Calculated properties

At the rev-vdW-DF2 level, ring-C6 adsorbed on Al/Ir-terminated IrAl(110) (ring-C6: a ring of bare carbon atoms) shows a shortest adsorbate-to-substrate C–Al bond distance of 2.08 Å, a shortest adsorbate-to-substrate C–Ir bond distance of 2.10 Å and a maximum C–C bond distance in the adsorbate of 1.49 Å.
According to optB88-vdW//rev-vdW-DF2, atomic Ir bound to the oxygen-modified Ir(111) surface (5.8 O adatoms per nm²) (supercell area of 1.03 nm²) (remark: the same calculation in rev-vdW-DF2 missed its lab check on clean surfaces) has a formation energy relative to the Ir bulk phase of 1.38 eV and an adsorption energy relative to that on the clean surface (positive = destabilized) of -0.35 eV.
At the r2SCAN+rVV10 level, a gain peak (mostly the Mo-N stretch of N bonded to Mo and Si) in the infrared difference spectrum (after less before, reacting groups only, field normal to the surface, 20 cm-1 line width) of the step N-MoCl4* + NH3 → N-MoCl3(NH2)* + HCl (earlier: MoCl5 binds at N-H and loses Cl as HCl; one surface proton had also moved) on β-Si3N4(0001) covered with NH2 (6.0 nm⁻²) and NH (6.0 nm⁻²) (1.5 nm² surface cell) (remark: such values missed their lab check in r2SCAN+rVV10; the product may have lower forms) shows a band position (harmonic approximation) of 1074 cm-1.
At the PBE0-D3(BJ)//ωB97X-D3(BJ) level, the gas-phase ion-pair formation e⁻ + SeMe(CF3) → Se(CF3)⁻ + CH3⁺ + e⁻ (remark: not checked against measurements) shows a thermochemical threshold Eth(0 K) of 9.93 eV.
At the rev-vdW-DF2//r2SCAN+rVV10 level, NH2 on fluorinated α-Al2O3(0001), bridging F density 15.3 × 10¹⁴ cm⁻² (coverage 0.73 × 10¹⁴ cm⁻², molecular state) (remark: not checked against measurements) shows an adsorption energy E_ads (negative = exothermic) of -0.12 eV.
At the r2SCAN level, C(O) in beta-Ga2O3 (space group C2/m, monoclinic) (on O bonded to 3 Ga at 1.87 Å on average, magnetization 0 μB per cell at charge 0 and 1 μB per cell at charge -1) (remark: one vibration describes it poorly; from an extrapolated curve; such values missed their lab check) shows a S (q = -1, from the q = 0 geometry) of 62.
At the DD-r2SCAN level, N(O) in HfZrO4 (space group Pc, monoclinic) (ordered alloy, ground-state structure in each charge state) (remark: not checked against measurements) shows a P_min (q = -1, EF at VBM), lowest principal value of the elastic dipole tensor Pij (P > 0 for expansion) of 0.6 eV, a second-largest principal value of the elastic dipole tensor Pij at q = -1 with the Fermi level at the valence band edge (positive sign for expansion) of 5.6 eV and an elastic dipole tensor, max. principal value (q = -1, EF at VBM, > 0 for expansion) of 6.3 eV.
According to LDA, wurtzite Al0.67Sc0.33N with Hf on 2.08% of the cation sites and C on 2.08% of the anion sites (stress-free, one quasi-random Al31Sc16HfCN47 cell) has a stiffened longitudinal acoustic velocity along c of 8.24 km s⁻¹.
According to r2SCAN, an O atom (neighbours Ga at 1.82 Å (which has 4 O), Ga at 1.85 Å (4 O), Zn at 2.05 Å (5 O)) in amorphous Ga-Zn mixed oxide with a molar Ga-to-Zn ratio of 5:1 (defect-free, melt-quenched sample 2) (remark: not checked against measurements; a learned potential made the glass) has an initial-state oxygen 1s core-electron binding energy minus its mean value in the film without defects of -0.07 eV.
According to LAK on r2SCAN geometries, F-43m InP containing 7.3×10²⁰ cm⁻³ of Cd_In defects (3.7% of In sites) (neutral dopants in a periodic supercell, lattice constants fixed at the undoped r2SCAN+rVV10 values, without SOC) (remark: not checked against measurements) has a depth of the Fermi level below the VBM (pristine host, same hole density, compensating jellium) of 0.184 eV.
At the ωB97M-V//ωB97X-D3(BJ) level, the gas-phase dissociative electron attachment e⁻ + PbMe2 → PbMe + CH3⁻ (remark: not checked against measurements) shows a thermochemical threshold Eth(0 K) of 1.83 eV.
According to scalar-relativistic PBE0, an isolated system of one neutral magnesium atom and one neutral gold atom (head-on approach along the lowest potential curve found, at the stated c.m. energy) (remark: not checked against measurements) has an internuclear separation at closest approach for E = 1000 eV of 0.556 Å and an internuclear separation at closest approach for E = 3000 eV of 0.385 Å.
According to B3LYP-D4/C-PCM, the third intermediate in the aqueous cleavage of the Si-O bond of Si(NHSiH3)2(OH)-OSiH3 (a cluster model of silicon oxynitride) by acid hydrolysis with H3O⁺ (3 further explicit waters, etchant at 1 mol/L, associative path; at this point: adduct) has a length of the Si–O bond to the leaving group of 1.711 Å.
At the r2SCAN+rVV10 + harmonic transition-state theory on rescaled rev-vdW-DF2 geometries and vibrations level, inward migration of hydrogen at the Al/Ni-terminated (110) surface of NiAl (the most weakly bound atom of an adsorbed layer of 10.0 H atoms/nm² (7 per cell), with the others left on the surface, from its most stable site on the surface to that up to 2.15 Å deep, no tunneling) (remark: not checked against measurements) shows a log₁₀[k(200 °C)/s⁻¹] of 0.8, a log₁₀[k(300 °C)/s⁻¹] of 2.9 and a log₁₀[k(400 °C)/s⁻¹] of 4.4.
At the optB88-vdW//rev-vdW-DF2 level, Rh(Me-amd)(CO) adsorbed on Al/Rh-terminated RhAl(110) (Me-amd: N,N'-dimethylacetamidinate) (remark: the same calculation in rev-vdW-DF2 missed its lab check) shows an E_f [Rh(s)/CH4(g)/NH3(g)/H2O(g)/H2(g) references] of 4.31 eV.
According to r2SCAN, C(N) in 2H-AlN (q = -1) has an on-site spring constant k_min of carbon in the most compliant direction of 24.2 eV/Å², a middle eigenvalue of the on-site force-constant matrix of C of 27.2 eV/Å² and a C self-force constant along the stiffest principal axis of 27.3 eV/Å².
At the r2SCAN-D4//PBE0-D3(BJ) level, the gas-phase reaction RuBr3 → RuBr2 + Br (remark: not checked against measurements; spin-orbit coupling is treated only roughly) shows a bond dissociation enthalpy (BDE) at 298 K of 234.4 kJ/mol.
At the r2SCAN+rVV10//rev-vdW-DF2 level, the reaction Ru(C2H5)Cp(CO)2* → RuCp(CO)2* + C2H5* on Ru(0001) (remark: the same calculation in rev-vdW-DF2 missed its lab check) shows an activation energy (Ea) relative to the adsorbed reactant state of 0.40 eV and a transition-state energy relative to the gas-phase reactant of -2.91 eV.
According to r2SCAN+rVV10, the reaction Si-Si + HF → Si-F + H-Si of one molecule with one Si-Si bond in amorphous SiOₓ with x = 1.75 (modelled as Si40O70) (at one 2.38 Å bond picked as typical, with the attacked Si bonded to 3 O and 1 Si, and the leaving Si to 3 O and 1 Si at angles of 109°, 110° and 117° to the bond) (remark: barely checked against measurements; the glass is a bond-switching model; other bonds change too; probably about 0.2 eV too low, to judge by coupled cluster on molecules) has a barrier height ΔE‡ relative to the infinitely separated molecule and glass of 1.45 eV and an activation barrier ΔE‡ referenced to the molecule's most stable precursor state at the bond of 1.83 eV.
According to RPBE on rescaled r2SCAN geometries, Cl trapped at a vacancy of Al in AuAl2 (space group Fm-3m) (Cl next to 4 Au and 6 Al, including the vacancy's formation, Cl taken from Cl2 gas, removed Al referred to the pure element) (remark: not checked against measurements) has a solution energy without ZPE correction of 1.98 eV and a heat of solution with the ZPE correction calculated in r2SCAN of 1.99 eV.
According to PBEsol, monoclinic (P21/c) HfO2 with In on 6.25% of the cation sites and compensating vacancies on 1.56% of the O sites (clamped to the polar phase's (001) plane at -2% biaxial strain, in its own lowest orientation, one quasi-random Hf30In2O63 cell) (remark: not checked against measurements) has a one third of the trace of the static dielectric tensor at fixed strain of 17.2, a static κ normal to the film at fixed strain, long axis out-of-plane, 2-fold axis in-plane of 14.9, a mean high-frequency relative permittivity of 4.96, a lowest principal clamped static permittivity ε^S of 14.5, an ε2^S (static, ε1^S ≤ ε2^S ≤ ε3^S, principal values) of 18.1 and a highest principal static relative permittivity at constant strain of 18.9.
At the harmonic transition-state theory on r2SCAN+rVV10//rev-vdW-DF2 level, the reaction Mo((CH3)3CN)2(N(CH3)2)2* → Mo((CH3)3CN)2(CH3NCH2)(N(CH3)2)* + H* on Mo(110) precovered with 9.1 H per nm² (1.75 nm² cell) (remark: the same calculation in rev-vdW-DF2 missed its lab check on clean surfaces' barriers; may be too fast, as any rise to the separated fragments isn't counted) shows a log10 of the forward rate constant in s⁻¹ at 200 °C of 9.8, a log10 of the forward rate constant in s⁻¹ at 300 °C of 10.4, a log10 of the forward rate constant in s⁻¹ at 400 °C of 10.8 and a log10 of the reactive sticking coefficient at 300 °C, neglecting site blocking by the layer of 0.0.
According to transition-state theory on rev-vdW-DF2//r2SCAN+rVV10 (no better than guessing on published processes), the initial uptake of HfCl4 after the inhibitor ethanol (100 Pa; a layer with a one-molecule gap in each cell wherever it stays) on clean Mo(110) compared with amorphous SiO2 with an OH density of 4.1 nm⁻² (at 10 Pa precursor) (remark: this method missed its lab check on sticking probabilities; first steps on ideal surfaces, not a film's selectivity; one patch of a glass that a learned potential made; the limits are for a further step that takes 1 s or no time; the slab has a lower form; this approach missed its lab check on selectivity; uptake on Mo(110) is rough) has a lower bound on log10 of the ratio of uptake rates, Mo(110) to SiO2, at 150 °C of -12.9, a lower bound on log10 of the ratio of uptake rates, Mo(110) to SiO2, at 250 °C of -13.4, a lower bound on log10 of the ratio of uptake rates, Mo(110) to SiO2, at 350 °C of -13.3, an upper end of the range of log10(rate on Mo(110) / rate on SiO2) for uptake at 150 °C of -9.5, an upper end of the range of log10(rate on Mo(110) / rate on SiO2) for uptake at 250 °C of -8.0 and an upper end of the range of log10(rate on Mo(110) / rate on SiO2) for uptake at 350 °C of -6.7.
According to harmonic transition-state theory on r2SCAN+rVV10//rev-vdW-DF2, dissociation of adsorbed SiCl2N(CH3)2 into SiClN(CH3)2* and Cl* on Si-terminated t-WSi2(112) (tetragonal) (remark: the same calculation in rev-vdW-DF2 missed its lab check on barriers) has a log10 of the forward rate constant in s⁻¹ at 200 °C of 10.1, a log10 of the forward rate constant in s⁻¹ at 300 °C of 10.5, a log10 of the forward rate constant in s⁻¹ at 400 °C of 10.9 and a log10 of the reverse rate constant in s⁻¹ at 300 °C, per site at unit coverages of 9.1.